## clean Si(001)-(2×1) apart from the reaction site, reaction SiH2Cl* → SiHCl* + H* (decomposition of an adsorbed fragment; the group's H moves to a surface Si atom that is three or more bonds from its site, and its Si atom bonds to a surface Si atom that is two bonds from its site) at the two atoms of one dimer (Si-SiH2Cl and Ge-Cl), periodic surface cell, 2.36 nm²
RPBE//r2SCAN+rVV10 results
remark: not checked against measurements; a bare dimer is flat rather than buckled in some state
Δ$_{r}$E: -0.21 eV
reaction energy to the product, at the best site found: -0.63 eV

## dissociative attachment process e + PO$_{2}$F → F + PO$_{2}$⁻ in the gas phase
r2SCAN-D4//ωB97X-D3(BJ) results
remark: not checked against measurements
minimum energy thermochemically required for the reaction at 0 K: 1.92 eV

## clean Si(001)-(2×1) apart from the reaction site, reaction CH3* + H* → CH4(g) (recombinative desorption) at facing atoms of two dimer rows (Si-CH3 and Si-H), periodic surface cell, 2.36 nm²
transition-state theory on RPBE//r2SCAN+rVV10 results
remark: r2SCAN+rVV10 missed its lab check on barriers; a bare dimer is flat rather than buckled in some state; a state with two lone dangling bonds may have a lower, spin-polarized form
log10(k/s⁻¹) at 400 °C: -7.3
log10(k/s⁻¹) at 600 °C: -2.5
log10(k/s⁻¹) at 800 °C: 0.4
log10(k/s⁻¹) at 1000 °C: 2.5

## amorphous SiO2 with 4.1 OH per nm², reaction O-H* + Hf(NMe2)4 → O-Hf(NMe2)3* + HNMe2 (Hf(NMe2)4 = tetrakis(dimethylamido)hafnium) at a full inhibitor layer of dichlorodimethylsilane (bound by SiMe2Cl2 + H* → SiC2H6Cl* + HCl; 2.8 per nm²), 1.45 nm² cell, gas at 10 Pa
transition-state theory on ωB97M-V//r2SCAN+rVV10 results
remark: not checked against measurements; from a constrained structure, not a true saddle; one patch of a glass that a learned potential made; the slab has a lower form; with estimated vibrations
Arrhenius activation energy E$_{a}$ with the adsorbed state as initial state, T = 250 °C: 0.07 eV
log10 of the surface reaction rate constant relative to the adsorbed state, k in s⁻¹, T = 250 °C: 9.2
decadic logarithm of the reverse reaction rate constant, k in s⁻¹, at 250 °C: 3.4
log10 of the reactive sticking coefficient at 250 °C: -3.6

## rutile MgF$_{2}$, Li$_{Mg}$ defect
DFT (r2SCAN) results
nearest-neighbour distance d$_{NN}$ of Li (neighbour: F), charge 0: 1.80 Å
Δr(Li) from the lattice site, q = 0: 0.29 Å

## rhombohedral LiNbO$_{3}$ (R3c, no. 161), Hf$_{Nb}$ defect, atoms exchanged with reservoirs of the pure elements
hybrid DFT (HSE06) results
remark: a hybrid suits this metal reservoir poorly; not checked against measurements
energy of defect formation with the Fermi level at the gap centre: -0.86 eV
most stable charge state with the Fermi level at midgap: -1 e
defect formation energy ΔH$_{D}$,q (q = +3, E$_{F}$ = E$_{V}$): -3.13 eV
defect formation energy ΔH$_{D}$,q (q = -1, E$_{F}$ = E$_{V}$): 1.76 eV

## hydrogenated a-SiCN containing 21 atom % H (Si$_{46}$N$_{32}$C$_{26}$H$_{28}$ supercell), reaction Si-N + NH3 → Si-NH2 + H-N of one molecule with one Si-N bond, single representative site, bond length 1.73 Å, nearest neighbors 1 H, 2 N and 1 C for the attacked Si and 3 Si for the leaving N, Si–N–Si angles of 123° and 126° with the breaking bond
PBE0-D3(BJ) on r2SCAN+rVV10 geometries results
remark: barely checked against measurements; the glass is a bond-switching model; other bonds change too; this glass's gap and easiest reactions may be those of defects; probably about 0.2 eV too low, to judge by coupled cluster on molecules; includes the molecule's move from another atom, where it may react more easily; the attacked bond doesn't fully break
transition-state energy above the molecule's lowest state beside the bond: 0.95 eV

## gaseous YI, name: yttrium monoiodide
ωB97M-V//ωB97X-D3(BJ) results
Y 5s character of the orbital vacated on vertical ionization: 79 %
Y 4d character of the orbital vacated on vertical ionization: 12 %
vacated-MO fraction outside the free atoms' occupied AO shells (vertical ionization): 7 %
root-mean-square orbital radius r$_{rms}$ of the electron removed by vertical ionization: 2.1 Å

## low-density a-InGaZnO$_{4}$ model with ρ = 5.24 g·cm⁻³, In atom (bonded to 5 O; 2.55 Å from the defect) at an O vacancy holding two H (charge +2; as one H on metal and a hydroxyl; the missing O was bonded to 2 Ga and 1 Zn; nearest metals Ga at 1.8 Å, Zn at 2.0 Å, Ga at 2.7 Å, Zn at 3.1 Å and Zn at 3.6 Å)
HSE06 on r2SCAN geometries results
remark: such values missed their lab check, which had only other elements; a learned potential made the glass
¹¹⁵In quadrupolar coupling constant C_Q: 288 MHz

## gas-phase reaction CrI2 → CrI + I
ωB97M-V//PBE0-D3(BJ) results
reaction enthalpy for bond cleavage at 298 K: 219.4 kJ mol⁻¹
reaction free energy at 298 K and 1 bar: 187 kJ mol⁻¹
reaction free energy at 500 K and 1 bar: 164 kJ mol⁻¹
reaction free energy at 700 K and 1 bar: 140 kJ mol⁻¹

## HF-exposed fluorinated α-Al$_{2}$O$_{3}$(0001) (starting surface 15.3 bridging F/nm², HF uptake 2.9 per nm²), 1.37 nm^2 surface supercell
r2SCAN+rVV10 results
remark: a rebuilt layer, which a real surface needn't reach; from a provisional projection
mean ICOHP of the intact back bonds to F, O before the modification (lifted surface Al bonded to 2 F of the added atoms): -5.36 eV
mean ICOHP of the intact back bonds to F, O after the modification (lifted surface Al bonded to 2 F of the added atoms): -5.20 eV

## F-atom loss on electron ionization of gaseous InF$_{3}$(C$_{2}$H$_{4}$) (products: InF$_{2}$(C$_{2}$H$_{4}$)⁺ + F + 2 e⁻)
r2SCAN-D4//ωB97X-D3(BJ) results
remark: not checked against measurements
minimum energy thermochemically required for the reaction at 0 K: 12.40 eV

## amorphous indium gallium zinc oxide with an atomic ratio of In:Ga:Zn = 5:1:6, In atom (neighbours O at 2.12, 2.15, 2.17 and 2.26 Å; H at 1.85 Å; nearest metal Zn at 3.14 Å; 1.85 Å from the defect) at an O vacancy holding two H (charge 0; as two H on metals; the missing O was bonded to 1 In, 1 Ga and 1 Zn; nearest metals Zn at 1.9 Å, Ga at 1.9 Å, In at 2.3 Å, Zn at 3.4 Å and Zn at 3.5 Å)
LAK on r2SCAN geometries results
remark: such values missed their lab check, which had only other elements; a learned potential made the glass
¹¹⁵In quadrupolar coupling constant C_Q: -172 MHz
EFG asymmetry parameter η: 0.67

## anatase TiO$_{2}$, Au$_{Ti}$ defect
r2SCAN with HSE06 band edges results
remark: spin-orbit coupling matters here, and is left out; less sure for a partly filled d or f shell; a charge may not be stable; the host's gap is unsure
transition level ε(+/0) measured from the VBM: 2.05 eV
transition level ε(+/0) measured down from the CBM: 1.58 eV
transition level ε(0/−) measured from the VBM: 2.06 eV
transition level ε(0/−) measured down from the CBM: 1.57 eV

## ceria (CeO$_{2}$) (Fm$\bar{3}$m, no. 225), Ta$_{i}$ defect
DFT (r2SCAN) results
remark: this charge state isn't settled
nearest-neighbour distance d$_{NN}$ of Ta (neighbour: O), charge +5: 1.93 Å
nearest-neighbour distance d$_{NN}$ of Ta (neighbour: O), charge +3: 2.17 Å

## single Al adatom at a step along the close-packed direction of Al(100)
transition-state theory on r2SCAN+rVV10 results
remark: this method missed its lab check on barriers; the prefactor is assumed, and may be tenfold off
k$_{ex}$,down per path (T = 25 °C): 250000 s⁻¹
k$_{ex}$,down per path (T = 100 °C): 8.1e+06 s⁻¹
k$_{ex}$,down per path (T = 250 °C): 4.3e+08 s⁻¹
k$_{ex}$,down per path (T = 400 °C): 3.9e+09 s⁻¹

## 3-layer stack of BN in Ab Bc Ab stacking, sites labeled bottom to top, uppercase for anions and lowercase for cations
DFT (LDA) results
remark: not checked against measurements
calculated energy band gap: 4.23 eV

## Cu (Fm$\bar{3}$m, no. 225), unsupported (100) film with a thickness of 0.72 nm, made, thickness: 4 atomic layers, top-side adsorbate: ordered F at 7.8 atoms/nm², temperature: 300 K, transport direction: [001]
RPBE on rescaled r2SCAN geometries results
remark: not checked against measurements
ballistic conductance per unit width for a Fermi level shift of -0.2 eV: 6.93 G₀/nm
ballistic conductance per unit width for a Fermi level shift of -0.1 eV: 6.47 G₀/nm
ballistic conductance per unit width for a Fermi level shift of +0.1 eV: 5.02 G₀/nm
ballistic conductance per unit width for a Fermi level shift of +0.2 eV: 4.68 G₀/nm

## the reaction chain-C6* → CCCC* + C2* on Mo(110), chain-C6: a chain of bare carbon atoms
r2SCAN+rVV10//rev-vdW-DF2 results
remark: not checked against measurements
reaction energy with each species adsorbed separately: -0.94 eV

## amorphous In-Ga-Zn oxide (In:Ga:Zn = 1:3:6), O atom (bonded to 1 In, 1 Ga and 2 Zn; 2.92 Å from the defect) at an O vacancy holding one H (charge -1; as H on metal; the missing O was bonded to 1 In, 1 Ga and 2 Zn; nearest metals Ga at 1.9 Å, Zn at 2.0 Å, Zn at 2.3 Å, In at 2.9 Å and Zn at 3.5 Å)
DFT (r2SCAN) results
remark: not checked against measurements; a learned potential made the glass; it may ionize in a larger cell; metals trap two of the electrons, and in HSE06 such forms are almost never as stable as charge +1; without the cell's charged background, about 0.2 eV higher per unit of positive charge; with the core hole its sign may differ
O 1s XPS binding energy shift (initial-state approximation) referenced to the mean of all O sites in the defect-free film: 0.64 eV
initial-state ΔBE(O 1s) vs. the same atom without the defect: 0.12 eV

## CHCHCHCH adsorbate on the aluminum-terminated (001) face of θ-CuAl$_{2}$
rev-vdW-DF2 results
remark: this method missed its lab check
energy of formation from CH$_{4}$(g) and H$_{2}$(g): 4.27 eV

## an isolated pair of neutral K atoms, lowest electronic state found, spin-unrestricted
scalar-relativistic r2SCAN results
net unpaired electron count at an internuclear distance of 0.8 Å: 4
net unpaired electron count at an internuclear distance of 0.9 Å: 4
net unpaired electron count at an internuclear distance of 1.1 Å: 2
net unpaired electron count at an internuclear distance of 1.2 Å: 0.00
net unpaired electron count at an internuclear distance of 1.3 Å: 0.00
net unpaired electron count at an internuclear distance of 1.4 Å: 0.00

## Si dangling bond (backed by two O and one Si) with added H near the interface of SiO2 on Si(110), 1.4 angstroms inside the SiO$_{2}$ (amorphous) from interface 1
DFT (r2SCAN) results
remark: one site in one model; this method missed its lab check
Si-H bond length, charge state 0: 1.475 Å
harmonic wavenumber of the Si-H stretching vibration for charge state 0: 2256 cm⁻¹
anharmonically corrected Si-H stretching frequency, q = 0: 2190 cm⁻¹
harmonic Si–deuterium stretch wavenumber, q = 0: 1623 cm⁻¹
anharmonic Si-D stretching frequency, charge state 0: 1589 cm⁻¹

## gas-phase reaction TiF4 → TiF3 + F
r2SCAN-D4//PBE0-D3(BJ) results
molar reaction enthalpy at 298 K: 584.0 kJ mol⁻¹